When interstitial O near the SiO2/Si0.5Ge0.5(001) interface, with the Si0.5Ge0.5 strained to Si (0.3 Å from interface 1 in a-SiO2, bonded to 2 Si for q = 0 and to 2 Si for q = -2) is calculated with HISS (remark: one site in one model; shallow levels aren't counted), the q (E_VBM ≤ EF ≤ E_CBM, Si0.5Ge0.5) is 0.00 e.